bare Mo(110), reaction Ru(tmm)(CO)3 → C7H5O3Ru* + H* (by C-H scission; Ru(tmm)(CO)3 = tricarbonyl(trimethylenemethane)ruthenium) at a full inhibitor layer of butanethiol (bound by BuSH → C4H9S* + ½ H2; 5.9 per nm²), less one molecule per cell,, 1.54 nm² cell | optB88-vdW//r2SCAN+rVV10 (remark: not checked against measurements) | reaction energy from the separated reactants to the adsorbed products -0.04 eV
elementary step CH3C(CH3)NCCH3* + * → CH3C(CH2)NCCH3* + H* on θ-CuAl2(001) with Al termination | optB88-vdW//rev-vdW-DF2 (remark: not checked against measurements) | ΔE of reaction with adsorbates at infinite separation 0.05 eV
the reaction BC* → B* + C* on Rh(211) | RPBE//rev-vdW-DF2 (remark: not checked against measurements) | ΔE of reaction with adsorbates at infinite separation -0.75 eV
amorphous WO3 with 4.1 × 10¹⁴ OH/cm² (model of W native oxide), reaction Ru(tmm)(CO)3 → Ru(tmm)(CO)2* + CO (Ru(tmm)(CO)3 = tricarbonyl(trimethylenemethane)ruthenium) at a full inhibitor layer of trimethoxy(propyl)silane (bound by Si(nPr)(OMe)3 + H* → SiC5H13O2* + CH4O; 2.0 per nm²), less one molecule per cell,, A = 1.46 nm² per cell | r2SCAN+rVV10 (remark: not checked against measurements; one patch of a glass that a learned potential made) | overall energy change of reaction from isolated reactants to isolated products 1.14 eV
clean Ru(0001), reaction [C3H8N]* + Hf(NMe2)4 → NMe2* + [C3H8N]Hf(NMe2)3* (Hf(NMe2)4 = tetrakis(dimethylamido)hafnium) at a full inhibitor layer of trimethylamine (bound by NMe3 → C3H8N* + ½ H2; 3.2 per nm²), A = 1.57 nm² per cell | rev-vdW-DF2//r2SCAN+rVV10 (remark: not checked against measurements) | reaction energy from the separated reactants to the adsorbed products 0.87 eV
the reaction CH3NH2* → CH2NH2* + H* on Ni(111) | r2SCAN+rVV10//rev-vdW-DF2 (remark: not checked against measurements) | ΔE of reaction with adsorbates at infinite separation 0.16 eV
amorphous La2O3, reaction La-O + HF → La-F + H-O of one molecule with one La-O bond, at one 2.48 Å bond picked as typical, with the attacked La bonded to 7 O, and the leaving O to 4 La at angles of 93°, 98° and 103° to the bond | r2SCAN on r2SCAN+rVV10 geometries (remark: the same calculation in r2SCAN+rVV10 missed its lab check on reaction energies; a learned potential made the glass; other bonds change too; the search is unsure in glasses with a metal; the molecule falls apart with no barrier; the attacked bond doesn't fully break) | ΔrE relative to the infinitely separated molecule and glass, negative if exoergic -1.26 eV
clean Si(001)-2×1 at an in-plane strain of +1.5%, reaction Te (adatom) + Si (top layer) → Te (top layer) + Si (adatom) (an adatom's exchange into the top layer), A = 2.44 nm² per surface cell | RPBE//r2SCAN+rVV10 (remark: not checked against measurements; a bare dimer is flat rather than buckled in some state; on this stretched face a flat dimer may be lower) | energy change of the reaction 0.87 eV | reaction energy into the product at the optimal site identified 0.56 eV